Calculated properties

Crystal, Symmetry, Method, Remark, Energy relative to the composition-weighted average of NbN and TaN in their I41md forms [meV/atom]
TaNbN2, Pc, HSE06, doubtful: it includes the strain energy of another functional's geometry, -3.687